{"formula": "MoPt3", "sg": "R-3m", "xc": "r²SCAN", "ρ [g/cm³]": 18.50, "mean nearest-neighbour distance [Å]": 2.738, "unit cell dimension a [Å]": 2.775, "c lattice constant [Å]": 27.51, "mean distance between the platinum site and the 12 closest atoms [Å]": 2.798}
{"formula": "K2LaNb5O15", "sg": "P4/mbm", "case": "-2.4% biaxial strain in the (001) plane", "xc": "r²SCAN", "remark": "without LO-TO splitting", "ω_max(Γ) [cm^-1]": 973}